DFT results

1T-HfSe2 (space group P-3m1, no. 164), two-dimensional crystal, 5-layer
functional: PBE+D3(BJ)
CBM depth below vacuum: 5.09 eV